First-principles data

Calculations on the recoil ejection of AlF from the surface of initially clean Al(110) surface with F at a coverage of 8.9 × 10¹⁴ cm⁻² (kick along the outward normal to the group AlF as a whole, which has 4 Al-F and 1 Al-Al bonds to the surface and whose Al lies 1.43 Å below the highest atom, 0.90 nm² cell at 0 K, one trajectory after a recoil of 11.63 eV) with r2SCAN molecular dynamics yield a net restoring force F acting on the recoiling AlF at 7.77 fs of 4.84 eV/Å, a net restoring force F acting on the recoiling AlF at 15.92 fs of 5.27 eV/Å, a net restoring force F acting on the recoiling AlF at 26.68 fs of 2.96 eV/Å, a net restoring force F acting on the recoiling AlF at 37.68 fs of 2.34 eV/Å, a net restoring force F acting on the recoiling AlF at 50.56 fs of 2.04 eV/Å and a net restoring force F acting on the recoiling AlF at 65.28 fs of 1.66 eV/Å.